Crystal & Symmetry & System & Theory & Remark & Result \\
\hline
the gas-phase dissociation ScMe2(OH) → ScMe(OH) + CH3 & - & - & PBE0-D3(BJ)//ωB97X-D3(BJ) & not checked against measurements & BDE(0 K) 2.82 eV \\
vacancy-compensated Ca-doped Pca2₁ Hf$_{0.5}$Zr$_{0.5}$O$_{2}$, Ca on 3.12% of cation sites and vacancies on 1.56% of O sites & - & +1% biaxially strained (111) film, disorder represented by a single Zr$_{16}$Hf$_{15}$CaO$_{63}$ SQS, concerted polarization flip, polar and spacer layers exchanging roles & LDA & the same calculation in r2SCAN+rVV10 missed its lab check; real films switch at far lower fields & ideal coercive field from the steepest point of the switching energy profile, forward 9.0 MV/cm; intrinsic E$_{c}$ from the steepest slope of the path (backward) 9.4 MV/cm \\
gallium(III) nitride & - & S-N pair (S$_{\mathrm{N}}$–N$_{\mathrm{i}}$), q = 0 & r2SCAN & such values missed their lab check & initial-state N 1s BE shift vs. pristine bulk (one atom, 1.6 Å from defect center) -0.69 eV; initial-state N 1s BE shift vs. pristine bulk (one atom, 2.7 Å from defect center) 0.00 eV; ΔE$_{B}$(N 1s) relative to the perfect crystal (initial state, mean of 2 atoms 3.0 Å from the defect centre) -0.08 eV; initial-state N 1s core-level binding energy shift relative to the pristine crystal, averaged over 2 atoms at 3.2 Å from the defect center (lower value of 2 inequivalent site types at that distance) 0.03 eV; initial-state N 1s core-level binding energy shift relative to the pristine crystal, averaged over 2 atoms at 3.2 Å from the defect center (higher value of 2 inequivalent site types at that distance) 0.18 eV; initial-state N 1s BE shift vs. pristine bulk (one atom, 3.3 Å from defect center) 0.13 eV \\
amorphous 1:1:2 indium-gallium-zinc oxide & - & O atom (neighbours Ga at 1.84 Å (which has 5 O), Zn at 1.98 Å (4 O), In at 2.11 Å (5 O), In at 2.35 Å (6 O)), melt-quench model no. 3, without defects & HSE06 ΔSCF on r²SCAN geometries & not checked against measurements; a learned potential made the glass & O 1s XPS binding energy shift vs. the mean over O atoms in the defect-free film -0.06 eV \\
amorphous Si$_{46}$N$_{32}$C$_{26}$H$_{28}$ (SiCN:H, [H] = 21 at.%) & - & one triplet O2 molecule, lowest-energy solute site in one amorphous cell, centred 2.13 Å from the nearest atom of the solute-free host, minimum solute–host separation r(O–H) = 2.39 Å & r²SCAN on r²SCAN+rVV10 geometries & not checked against measurements; the glass is a bond-switching model; bonds of the glass change; the search can miss sites where the gas takes an electron or reacts; for the intact gas, which may also react with the glass & E(host + dissolved gas) − E(host) − E(free gas) -0.02 eV \\
non-crystalline Ta$_{2}$O$_{5}$ with 4.7 surface OH groups per square nanometer & - & Mo(C6H6)2 adsorbed, supercell area of 1.27 nm² & rev-vdW-DF2//r²SCAN+rVV10 & not checked against measurements; a structure isn't fully relaxed; one patch of a glass that a learned potential made; the slab has a lower form & energy of molecular adsorption, with negative values meaning bound -0.99 eV \\
Al substituting for Ru in an amorphous SiO$_{2}$ capacitor with Ru(0001) electrodes and 1.1 additional O atoms per nm² & - & at interface 1 in the electrode's terminating plane, bound to 1 O + 9 Ru, defect density 10.5×10¹³ per cm² & r2SCAN & one site in one model & distance from the Al atom to its nearest bonded neighbour, O 1.88 Å; QTAIM atomic charge of Al 1.88 e \\
non-crystalline HfO$_{2}$ with 6.7 surface OH groups per square nanometer & - & HfCl4 adsorbed on a full inhibitor layer of 2,2,6,6-tetramethyl-3,5-heptanedione (enol) (bound by Hthd + OH* → C11H19O2* + H2O; 1.7 per nm²), less one molecule per cell,, supercell area of 1.19 nm² & HSE06-D3(BJ)//r²SCAN+rVV10 & not checked against measurements; one patch of a glass that a learned potential made & energy of molecular adsorption, with negative values meaning bound -3.01 eV \\
hexagonal tantalum mononitride & P$\bar{6}$m2, hexagonal & Si randomly substituted for Ta, 12% of Ta sites, equivalent to 5.9 per 100 total lattice sites & LDA on PBEsol geometries & - & N(E$_{F}$) 0.14 states/(eV atom) \\
oxygen vacancy in amorphous indium–zinc oxide (In:Zn atomic ratio 1:3) & - & number of atoms: 153, sample index: 3, Fermi level: CBM, reference: ½O$_{2}$ & r2SCAN & a learned potential made the glass; not checked against measurements & minimum formation energy among the sites for charge +2 1.54 eV; minimum formation energy among the sites for charge 0 2.95 eV \\
a-InGaO (In:Ga = 1:1) & - & O atom (bonded to 3 In and 1 Ga at 1.93 to 2.39 Å), melt-quench model no. 2, without defects & LAK on r²SCAN geometries & such values missed their lab check; a learned potential made the glass & C_Q (e²qQ/h) of ¹⁷O -1.33 MHz \\
cubic iridium & Fm$\bar{3}$m, cubic & Ir-site Zn at the (111) ISF & RPBE on r²SCAN geometries & not checked against measurements & ΔE$_{seg}$ (site adjacent to the fault plane, nearest position, negative = segregation favored) -0.288 eV \\
electron-impact ion-pair formation from gas-phase MoHF$_{3}$ giving MoF$_{3}$⁺ and H⁻ & - & - & ωB97M-V//ωB97X-D3(BJ) & not checked against measurements & thermodynamic threshold (T = 0 K) 11.21 eV \\
HCOOH on the bare (110) surface of rutile SnO$_{2}$ & - & intact molecule, surface coverage 0.78 nm^-2 & RPBE-D3//r²SCAN+rVV10 & depends on the slab's thickness; at best metastable, as a reacted form is lower in r2SCAN+rVV10 & E$_{ads}$ (negative for stable adsorption) -0.99 eV \\
gas-phase dissociative electron attachment e⁻ + InCl(NEtMe) → In(NEtMe) + Cl⁻ & - & - & CCSD(T)//ωB97X-D3(BJ) & not checked against measurements & thermodynamic threshold (T = 0 K) -1.21 eV \\
cuprite (dicopper oxide) & - & Ta at the Cu position & r2SCAN & - & Q$_{Bader}$(Ta), q = +3 2.01 e; Q$_{Bader}$(Ta), q = 0 1.61 e; Q$_{Bader}$(Ta), q = -1 1.69 e; Q$_{Bader}$(Ta), q = -2 1.80 e \\
β-Si3N4(0001) with 6.0 NH2 and 6.0 NH per nm² & - & band of the rock of CH3 bonded to N (mixed with the rock of CH3 bonded to C; the lower in wavenumber of 2 such; 5 modes per cell) at the reacting site after the step N-H* + Hf(NEtMe)4 → N-Hf(NEtMe)3* + HNEtMe, 1.5 nm² cell & PBEsol & not checked against measurements; the product may have lower forms & infrared intensity I$_{⊥}$ (per cell, field perpendicular to the surface plane) 2.9 km/mol \\
wurtzite AlN with Mg on 8.33% of the cation sites and Si on 8.33% of the cation sites & - & (0001) film at 0% biaxial strain, one quasi-random Al40Mg4Si4N48 cell, single domain & r2SCAN & not checked against measurements & e33 piezoelectric coefficient 1.44 C/m2; e31 piezoelectric coefficient -0.57 C/m2; e15 piezoelectric coefficient -0.30 C/m2; e$_{31}$,f -0.98 C/m2 \\
amorphous 5:1:3 indium-gallium-zinc oxide & - & O atom (bonded to 3 In and 1 Zn at 2.01 to 2.22 Å), melt-quench model no. 3, without defects & r²SCAN with semicore states & such values missed their lab check; a learned potential made the glass & C_Q (e²qQ/h) of ¹⁷O 1.61 MHz \\
the gas-phase reaction Si(NMe2)3(OSiH3) → Si(NMe2)2(OSiH3) + NMe2 & - & - & PBE0-D3(BJ) & not checked against measurements & bond dissociation enthalpy at 298 K 398.6 kJ/mol; ΔS of reaction at T = 298 K and p = 1 bar 203 J/(mol K) \\
wurtzite beryllia & P6$_{3}$mc, hexagonal & P at the Be position, q = +3, defect density 1×10²⁰ cm⁻³, without phonon-carrier scattering, orientational average & r²SCAN + T-matrix and Boltzmann transport & this method missed its lab check on dopants that give free carriers; the defect's scattering is probably a little low & drop in κ$_{lat}$ at T = 300 K 60 %; additional thermal resistivity at 300 K 4.2 m K/kW \\
low-density amorphous InGaZnO$_{4}$ (5.24 g/cm³) & - & In atom (bonded to 6 O; 3.58 Å from the defect) at an O vacancy holding one H (charge -1; as H on metal; the missing O was bonded to 1 In, 1 Ga and 1 Zn; nearest metals Ga at 1.7 Å, Zn at 1.9 Å, Zn at 2.9 Å, In at 3.2 Å and In at 3.6 Å) & r2SCAN & such values missed their lab check, which had only other elements; a learned potential made the glass; it may ionize in a larger cell; metals trap two of the electrons, and in HSE06 such forms are almost never as stable as charge +1; the sign means little, as η is near 1 & quadrupole coupling constant C_Q of ¹¹⁵In -182 MHz; η$_{Q}$ 0.92 \\
alpha-quartz silicon dioxide & - & Ag at the Si position & HSE06 & - & emission bandwidth at 300 K for hole capture by a center of charge -2 0.72 eV \\
isolated Sc⁰–Se⁰ atom pair & - & lowest-lying state found, classical elastic scattering, repulsive part of the interaction, vs. relative kinetic energy & scalar-relativistic Hartree-Fock & not checked against measurements & momentum-transfer cross section at 100 eV 4.10 Å²; momentum-transfer cross section at 300 eV 2.41 Å²; momentum-transfer cross section at 1000 eV 1.17 Å²; momentum-transfer cross section at 3000 eV 0.579 Å² \\